Simulation summary

r2SCAN run on CSi (space group F-43m, no. 216), interstitial He at the Si core of the 90° Shockley partial, Burgers vector 1/6⟨112⟩, line along ⟨110⟩, glide plane (111), core structure: glide set, with the double-period reconstruction, one defect per 12.3 Å of line (remark: this method missed its lab check in Si) finished: defect–dislocation interaction energy at defect charge q = 0, with attraction counted as positive = 1.15 eV
LDA run on polar Pca2₁ Hf0.5Zr0.5O2 with cation-site fractions of 9.38% Sc and 9.38% P, zero stress, one Hf13Zr13Sc3P3O64 special quasirandom structure (SQS) (remark: not checked against measurements) finished: bulk modulus K (VRH) = 191 GPa, Hill-averaged shear modulus = 79 GPa
rev-vdW-DF2 run on clean Ir(111), ordered monolayer of the thiol C2H6S (R-SH → RS* + ½ H2, R = ethyl), 5.24 molecules/nm², 1 per cell (remark: not checked against measurements; a thicker slab probably binds a little more strongly) finished: per-molecule reaction energy ΔE_r (from the uncoated surface and gaseous reactant, ΔE_r < 0 favorable) = -1.72 eV, area-normalized reaction energy with respect to the uncoated substrate and the vapor (negative values favorable) = -9.0 eV/nm²
r²SCAN with HSE06 band edges run on GaAl7N8 (gallium aluminum nitride) (space group Cm, no. 8), Nb replacing Ga, atomically ordered alloy (remark: such peaks were too low in GaN) finished: PL peak position for radiative hole capture by the +1 charge state = 2.03 eV
transition-state theory on PBEsol run on individual Pt atom on the (10-10) surface of Ru (remark: the same calculation in r2SCAN+rVV10 missed its lab check on barriers; the prefactor is assumed, and may be tenfold off) finished: rate per path of the adatom exchange mechanism with a surface-layer atom at 25 °C = 1.8e-22 s⁻¹, rate per path of the adatom exchange mechanism with a surface-layer atom at 100 °C = 1.7e-15 s⁻¹, rate per path of the adatom exchange mechanism with a surface-layer atom at 250 °C = 1.4e-07 s⁻¹, rate per path of the adatom exchange mechanism with a surface-layer atom at 400 °C = 0.0036 s⁻¹
r2SCAN run on baddeleyite-type HfO2, oxygen divacancy, on O bonded to 4 Hf at 2.20 Å on average and O bonded to 4 Hf at 2.20 Å on average, magnetization 0 μB per cell at charge -2 and 1 μB per cell at charge -3 (remark: the spin is unsure; one charge would lose its carrier to a band; such barriers missed their lab check, and real ones can be far lower) finished: classical barrier for electron capture at charge state -2 (configuration-coordinate diagram) = 0.22 eV, Marcus activation energy for electron capture by the defect in charge state -2 = 0.22 eV
harmonic transition-state theory on rev-vdW-DF2 run on the reaction SiCl4* → SiCl3* + Cl* on Si-terminated Mo3Si(110) precovered with 4.4 Cl per nm², 1.35 nm² cell (remark: this method missed its lab check on clean surfaces' barriers; any barrier to entering the layer is left out; DFT didn't follow the whole path) finished: log10 of the reactive uptake coefficient at 300 °C, excluding site blocking by the layer = -1.8
HSE06 run on A-La2O3, C replacing O, spin-polarized, total moment 2 μB at charge state +2 and 1 μB at charge state +1 (remark: one charge is never the lowest (negative U); the host also self-traps holes; such barriers missed their lab check, and real ones can be far lower) finished: classical hole capture barrier at charge +1 from the configuration coordinate diagram = 1.15 eV, Marcus barrier height for hole trapping at the defect with charge +1 = 0.93 eV
PBEsol run on α-quartz GeO2 (space group P3121), interstitial Zn, in the lowest form on its migration path (remark: a rival form or path lies close; not checked against measurements) finished: lowest principal value of the force dipole tensor at defect charge q = +2, Fermi level at the top of the valence band (positive when it dilates the crystal) = 0.6 eV, middle of the three eigenvalues of the elastic dipole P, charge state q = +2, Fermi level pinned at the VBM, P > 0 for expansion = 2.7 eV, largest principal value of the elastic dipole tensor in charge state +2 with the Fermi level at the VBM (positive for lattice expansion) = 3.3 eV
r²SCAN molecular dynamics run on a-Al2O3 with OH (reconstructed), OH → F at 5.4 nm⁻², recoil ejection of AlF from the surface, 12.31 eV recoil of AlF as a whole along the outward surface normal, 2 Al-O and 2 Al-F bonds to the surface, Al 1.39 Å below the highest atom, 1.11 nm² cell, 0 K, single trajectory, departing fragment = kicked atoms plus any ligands still attached, minus any atoms that broke away (remark: a learned potential made the glass) finished: out-of-plane kinetic energy of the departing fragment at 7.52 fs = 10.86 eV, out-of-plane kinetic energy of the departing fragment at 15.11 fs = 8.76 eV, out-of-plane kinetic energy of the departing fragment at 24 fs = 6.27 eV, out-of-plane kinetic energy of the departing fragment at 35.63 fs = 3.37 eV, out-of-plane kinetic energy of the departing fragment at 51.49 fs = 1.68 eV, out-of-plane kinetic energy of the departing fragment at 73.99 fs = 0.67 eV
RPBE//r²SCAN+rVV10 run on GaF3(01-12) (6-fold coordinated site), reaction Ga(Me2amd)3* → Ga vacancy + Ga(Me2amd)3(g) (Me2amd = N,N'-dimethylacetamidinate) at a top Ga atom (originally bonded to 6 F), periodic surface cell, 2.01 nm² in area (remark: not checked against measurements; a state may be metastable) finished: desorption energy of the volatile etch product = -0.57 eV
r2SCAN run on Ag diffusion along the coincidence interface of Cu(111) with Ti(0001), domain matching at 4:3 surface unit cells, 30° twist, Ti carrying strains of -0.6% and -0.6% (remark: this method missed its lab check; an idealized interface; may depend on the cell's width) finished: minimum activation energy over directions, referenced to bulk diffusion = -0.41 eV, minimum Q_gb plus segregation energy, relative to lattice diffusion = -0.48 eV
r2SCAN run on near-interface Si vacancy in SiO2/Si0.75Ge0.25(001) with the Si0.75Ge0.25 strained to match Si, 3.5 Å from interface 1 toward the Si0.75Ge0.25 interior, site neighbours 1 Ge + 3 Si, Fermi level at the valence-band edge of Si0.75Ge0.25, relative to elemental Si (remark: one site in one model; the defect moves or rebonds away from this site; not checked against measurements) finished: ΔE_f, charge state +2 = 4.32 eV
rev-vdW-DF2//r²SCAN+rVV10 run on initially bare GaN(10-10), after replacing 4.1 N per nm² by 3 Br each, removal of one surface atom as GaBr3(g), 0.99 nm² cell (remark: not checked against measurements; a rebuilt layer, which a real surface needn't reach; an upper bound) finished: E_rem, lowest value among the sites found, any ligands sourced from the surface = 0.89 eV
HSE06 run on V_N + 2H defect close to the interface of Si3N4 on the polar faces of GaN, Ga-face (0001) GaN/a-Si3N4 interface 1, 1.5 Å into the Si3N4 (remark: one site in one model; the defect moves or rebonds away from this site; not checked against measurements) finished: reaction energy ΔE of passivation by atom exchange with H2 molecules, for a Fermi level in the middle of the GaN band gap (ΔE < 0 if exothermic) = -1.17 eV
PBEsol on r²SCAN geometries run on Hf on Ru's site in amorphous Ru37Ta37N26, mean over sites (remark: not checked against measurements; a learned potential made the glass; some hops differ from the host atom's; only 1 site gave a value; sites were chosen for an easy hop of the host's atom) finished: E_b(solute–V_Ru), neighbouring pair, positive for attraction = -0.39 eV
DD-PBE0 on HSE06 geometries run on monoclinic O2Zr (space group P2_1/c, no. 14), defect pair of Al replacing Zr and La replacing Zr, -1 charge state, S = 1/2, symmetry close to C1 (remark: this charge is never the stable one) finished: net unpaired spin on all aluminum atoms combined = 0.00 electrons, net unpaired spin on all lanthanum atoms combined = 0.01 electrons, net unpaired spin on all oxygen atoms combined = 1.02 electrons, net unpaired spin on all zirconium atoms combined = -0.03 electrons
HSE06 run on beta-Ga2O3 (space group C2/m), Ca on Ga's site next to Cl on O's site, charge +1, spin 1/2, on the O site with 3 Ga at a mean 1.91 Å and the Ga site with 6 O at a mean 2.00 Å, about C1 symmetry, nucleus: O with 2 Ga at 1.91 to 2.07 Å and 1 Ca at 2.36 Å, with the most spin finished: ¹⁷O A-tensor eigenvalue of smallest magnitude = 75.1 MHz, principal component of A(¹⁷O) with the second-largest magnitude = 78.1 MHz, ¹⁷O principal hyperfine coupling constant (largest in magnitude) = -309 MHz, core-polarization contribution to the ¹⁷O isotropic hyperfine coupling constant = 109 MHz
PBEsol ΔSCF on HSE06 geometries run on a-HfO2/a-Al2O3 stack, O atom (bonded to 4 Hf at 2.00 to 2.37 Å; 2.2 Å from the defect's centre; 2.2 Å into the amorphous HfO2 from the interface) at an O vacancy (charge 0; 0.5 Å into the amorphous HfO2 from the interface) in a stack (remark: atoms' shifts narrowly missed their lab check; one small model of the interface) finished: defect-induced shift in the O 1s binding energy of the same atom = 0.40 eV, initial-state component of the O 1s CLS vs. the same atom in the defect-free cell = 0.40 eV, final-state term of ΔE_B(O 1s) relative to the same atom in the defect-free model = 0.00 eV
r2SCAN run on MgO (space group Fm-3m), Ga on Mg's site next to a vacancy of O, charge -1 (remark: leaves out electrons in basins with no nucleus) finished: average partial charge from Bader analysis of 4 magnesium atoms 2.3 Å away from the defect center = 1.65 e, average partial charge from Bader analysis of 4 oxygen atoms 2.6 Å away from the defect center = -1.63 e, q_Bader(Mg) for one atom 3.1 Å from the defect center = 1.60 e, q_Bader(O) for one atom 3.1 Å from the defect center = -1.69 e, average partial charge from Bader analysis of 4 magnesium atoms 3.2 Å away from the defect center = 1.68 e, q_Bader(O) for one atom 3.4 Å from the defect center = -1.64 e
r2SCAN run on zinc-doped cubic BN (space group F-43m), 6.25% B-site substitution, 5.3×10²¹ cm⁻³, periodic dopants in the neutral charge state, lattice vectors of the r2SCAN-relaxed undoped host (remark: not checked against measurements) finished: average relative change in lattice parameter for an unconstrained cell = 1.704 %, fractional lattice constant change divided by dopant number density = 3.20 Å³, calculated change in E_g due only to the lattice strain from the dopants = -0.067 eV
rev-vdW-DF2 run on adsorbed Ti(CH3)Cl3 on the Si-terminated (111) surface of C54-phase TiSi2 at a N(CH3)2 precoverage of 3.7 nm⁻², slab area 1.36 × 10⁻¹⁴ cm² per cell (remark: this method missed its lab check on clean surfaces; an adsorbed state may be short-lived; it binds differently on the clean surface) finished: change in adsorbate binding energy from the clean surface (positive = weakened, negative = strengthened) = 0.56 eV
RPBE//rev-vdW-DF2 run on decomposition of surface-bound SiH2I2 to surface-bound SiH2I and I on Si-terminated TaSi2(10-12) bearing an I precoverage of 6.5 per nm², slab area 1.53 × 10⁻¹⁴ cm² per cell (remark: not checked against measurements; the surface itself rearranges; an adsorbed state may be short-lived; it may split as it lands; the layer rearranges into a higher form than its reference, and a lower one may exist; the search may have missed a lower arrangement of the layer) finished: reaction energy for separately adsorbed reactants and products = 2.88 eV
LAK on r²SCAN geometries run on amorphous indium zinc oxide with an atomic In:Zn ratio of 1:5, O atom (neighbours Zn at 1.91 Å (which has 4 O), Zn at 1.98 Å (5 O), Zn at 2.05 Å (5 O), In at 2.21 Å (6 O); 3.62 Å from the defect) at an O vacancy holding two H (charge 0; as two H on metals; the missing O was bonded to 2 In and 2 Zn; nearest metals Zn at 1.9 Å, In at 2.2 Å, In at 2.5 Å, Zn at 2.7 Å and Zn at 3.6 Å) (remark: such values missed their lab check; a learned potential made the glass) finished: ¹⁷O NMR quadrupolar coupling parameter C_Q = -2.58 MHz, asymmetry parameter of the nuclear quadrupole interaction = 0.52
r²SCAN with semicore states run on amorphous In-Ga-Zn oxide (In:Ga:Zn = 1:2:1), O atom (bonded to 2 In and 2 Ga at 1.87 to 2.38 Å), defect-free, quenched sample 5 (remark: such values missed their lab check; a learned potential made the glass) finished: ¹⁷O NMR quadrupolar coupling parameter C_Q = 2.47 MHz
r2SCAN run on TiN (titanium nitride) (space group Fm-3m, no. 225), migration of the Sb interstitial finished: QTAIM (Bader) net atomic charge of Sb at the saddle point = 0.39 e, Sb magnetic moment at the saddle point = 0 μ_B, defect relaxation volume in the saddle-point configuration = 35.9 Å³, minimum Sb-N distance at the transition state = 2.06 Å, minimum Sb-Ti distance at the transition state = 2.36 Å
r²SCAN ΔSCF on r²SCAN+rVV10 geometries run on bare CoSi2(111), ending in a Si-Co-Si trilayer, Al atom (in AlCl2; bonded to 2 Cl, and to Co of the surface) of reacted AlMeCl2 (split into AlCl2 (on Co) and CH3 (on Si)), coverage 0.91 per nm² (remark: its lab check passed, but had no case like this; its calibration, in a metal, may not carry over; other products may be lower) finished: Al 2p3/2 core-level binding energy relative to E_F (calibrated against one experimental peak) = 73.54 eV
PBEsol ΔSCF on r²SCAN+rVV10 geometries run on clean Rh(111), Cl atom (in Cl4W; bonded to W, and to Rh of the surface; one of 3 alike) of the adsorbed product of the step WCl5 → WCl4* + Cl*, at a coverage of 1.01/nm² (remark: its lab check passed, but had no case like this; the product may have lower forms) finished: Cl 2p3/2 core-level binding energy relative to E_F (calibrated against one experimental peak) = 198.74 eV
transition-state theory on RPBE//r²SCAN+rVV10 run on otherwise H-terminated Ge(110), reaction F* + H* → HF(g) (recombinative desorption) at two top atoms that face each other across a trough (Ge-F and Sn-H), slab model with a 1.36 nm² lateral cell (remark: r2SCAN+rVV10 missed its lab check on barriers; the products lie above the transition state) finished: log k (base 10, s⁻¹), 300 °C = 4.3, log k (base 10, s⁻¹), 400 °C = 5.6, log k (base 10, s⁻¹), 500 °C = 6.5
r²SCAN+rVV10 run on polar Pca2₁ ZrO2 with cation-site Ta and anion-site N fractions of 6.25% and 3.12% respectively, fully relaxed, one Zr30Ta2O62N2 SQS, uniform shift-across (SA) switching path through Pbcm, O passing through the cation planes (remark: this method missed its lab check; real films switch at far lower fields) finished: theoretical intrinsic coercivity from the steepest slope of the polarization-reversal path, forward = 14.0 MV/cm, intrinsic coercive field from the maximum slope of the switching path, backward = 13.6 MV/cm
r2SCAN run on non-crystalline In–Ga–Zn oxide with [In]:[Ga]:[Zn] = 1:4:1, Ga atom (bonded to 6 O; 2.66 Å from the defect) at interstitial H (charge -1; as a hydroxyl; nearest metals Ga at 2.3 Å, Ga at 2.5 Å, Ga at 2.5 Å, Ga at 2.6 Å and Ga at 2.7 Å) (remark: not checked against measurements; a learned potential made the glass; it may ionize in a larger cell; metals trap two of the electrons, and in HSE06 such forms are almost never as stable as charge +1; without the cell's charged background, about 0.2 eV higher per unit of positive charge; with the core hole its sign may differ) finished: Ga 1s binding energy shift without final-state effects, relative to the Ga average in the defect-free film = 0.13 eV, initial-state Ga 1s core-level shift (CLS) from the same atom's binding energy in the pristine structure = 0.23 eV
r²SCAN-D4/SMD//B3LYP-D4 run on the aqueous reaction H2O2 + Sn(OH)3(OSnF(OH)2) → SnF(OH)2(OOH) + Sn(OH)4, undissociated molecules at 1 mol/L in pure water, no explicit solvent (remark: checked against only a few measurements) finished: free-energy change ΔG from reactants to products at 25 °C = 13.8 kJ mol⁻¹